| Formula | System | Method | Remark | ΔrH(298 K) [kJ mol⁻¹] |
|---|---|---|---|---|
| the gas-phase reaction HfCl4 + SiH(OSiH3)3 → HfHCl3 + SiCl(OSiH3)3 | second reactant: a molecular model of a hydride; surface modeled: silica | PBE0-D3(BJ)//ωB97X-D3(BJ) | not checked against measurements | 94.7 |